Simulation summary

| crystal | space group | functional | result |
|---|---|---|---|
| BaSnBi | Cmcm | r2SCAN+rVV10 | ε$_2$^inter(0.5 eV) 47; ε$_2$^inter(0.75 eV) 40; ε$_2$^inter(1 eV) 29; ε$_2$^inter(1.25 eV) 21; ε$_2$^inter(1.5 eV) 25; ε$_2$^inter(2 eV) 17 |
| Sr$_2$Pd$_4$CuAs$_3$ | No. 115 | r2SCAN | ε$_2$^inter(0.5 eV) 40; ε$_2$^inter(0.75 eV) 25; ε$_2$^inter(1 eV) 21; ε$_2$^inter(1.25 eV) 17; ε$_2$^inter(1.5 eV) 15; ε$_2$^inter(2 eV) 13 |
| Y3Ga5 | Cmcm | r2SCAN | ε$_2$^inter(0.5 eV) 65; ε$_2$^inter(0.75 eV) 46; ε$_2$^inter(1 eV) 40; ε$_2$^inter(1.25 eV) 28; ε$_2$^inter(1.5 eV) 23; ε$_2$^inter(2 eV) 16 |
| Sc6Sn2O | Fm-3m | r2SCAN | ε$_2$^inter(0.5 eV) 52; ε$_2$^inter(0.75 eV) 52; ε$_2$^inter(1 eV) 25; ε$_2$^inter(1.25 eV) 22; ε$_2$^inter(1.5 eV) 10; ε$_2$^inter(2 eV) 11 |
| Y2AgIn8 | P4/mmm | r2SCAN | ε$_2$^inter(0.5 eV) 107; ε$_2$^inter(0.75 eV) 61; ε$_2$^inter(1 eV) 45; ε$_2$^inter(1.25 eV) 37; ε$_2$^inter(1.5 eV) 35; ε$_2$^inter(2 eV) 24 |
| CaZn$_3$Ga$_2$ | No. 71 | r2SCAN | ε$_2$^inter(3 eV) 15; ε$_2$^inter(5 eV) 4.8 |
| Y$_3$Cu$_2$Zn | No. 123 | r2SCAN | ε$_2$^inter(3 eV) 8.5; ε$_2$^inter(5 eV) 7.2 |
| Ta$_3$Mo$_2$ | No. 139 | r2SCAN | ε$_2$^inter(3 eV) 20; ε$_2$^inter(5 eV) 18 |